Calculated properties

With r²SCAN, we obtain for InGaP2 (P-4m2, no. 115) a mean atomic volume of 23.0 Å^3/atom.